With r2SCAN+rVV10, we obtain for I4̄2d CuBSe₂(101)/I4mm BaSrTi₂O₆(100) [perovskite (110)] an ideal work of separation (W_sep) of 0.63 J/m2, a shortest nearest-neighbor distance across the interface of 1.36 Å and an interface dipole of 1.26 eV.
With r2SCAN+rVV10, we obtain for P4̄m2 Si₃Ge(112) [diamond structure (110)]/P4̄m2 InGaP₂(100) [zincblende (110)], coincidence cell 2 an ideal work of adhesion of 2.45 J/m2, a distance between the closest film and substrate atoms of 2.28 Å and an interface dipole of 0.04 eV.
Calculations on P6₃/mmc Ti₂GaC(101̄0)/R3m GeTe(112̄0) with r2SCAN+rVV10 (remark: this method failed a lab check: work of separation) yield an ideal work of separation (W_sep) of 1.33 J/m2.
With r2SCAN+rVV10, we obtain for the CaSnO₃(001)–Ni(001) interface (remark: this method failed a lab check: a work of adhesion's change between two substrates) a separation work of 2.18 J/m2, a Wad (capped at 2γ_metal) of 2.18 J/m2 and a contact angle (CA) of 105 degrees.
With r2SCAN+rVV10, we obtain for P6₃/mmc Ti₂AlN(0001)/Fm3̄m HfO₂(111) (remark: this method failed a lab check: work of separation) an ideal work of separation (W_sep) of 2.05 J/m2.
Calculations on C2/c SrAl₄O₇(100)/I4̄2m Cu₂CdGeSe₄(001) with r2SCAN+rVV10 yield an ideal work of separation (W_sep) of 0.44 J/m2, a shortest nearest-neighbor distance across the interface of 1.96 Å and an interface dipole of -0.76 eV.
With r2SCAN+rVV10, we obtain for P3̄m1 HfSe₂(0001)/R3m MoS₂(0001) an ideal work of separation (W_sep) of 0.30 J/m2, a shortest nearest-neighbor distance across the interface of 3.45 Å and an interface dipole of 0.00 eV.
Calculations on P4/mbm Hf3Si2(110) on Pnma MoO3(100) with r2SCAN+rVV10 (remark: this method failed a lab check: work of separation) yield an ideal work of separation (W_sep) of 4.36 J/m2.
With r2SCAN+rVV10, we obtain for Pm3̄m NbRh₃(100)/Fd3̄m MgIn₂S₄(100) (remark: this method failed a lab check: work of separation) an ideal work of separation (W_sep) of 2.56 J/m2.
Calculations on Pm-3m TiRu(110) on P-4m2 AlInAs2(100) [zincblende (110)] with r2SCAN+rVV10 (remark: this method failed a lab check: work of separation) yield an ideal work of separation (W_sep) of 2.72 J/m2.
Calculations on P4/mmm TaRu(111) on C2/m Sc2Si2O7(010) with r2SCAN+rVV10 (remark: this method failed a lab check: work of separation) yield an ideal work of separation (W_sep) of 2.52 J/m2.
Calculations on Cmcm Al2TiO5(010) on I41/a SrMoO4(101) with r2SCAN+rVV10 yield an ideal work of separation (W_sep) of 0.82 J/m2, a shortest nearest-neighbor distance across the interface of 1.91 Å and an interface dipole of 2.05 eV.